Computed values

compound & space group & system & functional & remark & result \\
\hline
hexagonal Ru (elemental ruthenium) & P63/mmc & randomly distributed substitutional Ge on Ru sites, c = 12.0/100 per lattice site & PBEsol & - & RMS atomic displacement from lattice sites 0.07 Å; largest principal strain against the equal-volume perfect lattice in any cell, good to 2 points 0.6 % \\
orthorhombic Co2Si (dicobalt silicide) & Pnma & oxygen atoms inserted at random interstitial positions, defect-to-lattice-site ratio 6.2:100, initial spin moments aligned parallel & PBEsol & - & RMS atomic displacement from lattice sites 0.15 Å; largest principal strain against the equal-volume perfect lattice in any cell, good to 2 points 1.5 %; average number of Si neighbors per interstitial atom 2; average number of Co neighbors per interstitial atom 4 \\
cubic CoSi2 (cobalt disilicide) & Fm-3m & carbon atoms inserted at random interstitial positions, 2.9 per 100 lattice sites, initial site selected by a machine-learning potential & PBEsol & the interstitials may not be on their most stable site; not fully relaxed & RMS atomic displacement from lattice sites 0.30 Å; largest principal strain against the equal-volume perfect lattice in any cell, good to 2 points 0.6 %; average number of Si neighbors per interstitial atom 4.1; average number of Co neighbors per interstitial atom 1 \\